Computed values

AlBP2 in P-4m2
functional: PET-OMAD-S (machine-learned potential)
remark: doubtful: the cell and its end members may not have kept one structure
formation energy referenced to the F$\bar{4}$3m phases of BP and AlP: 247.5 meV/atom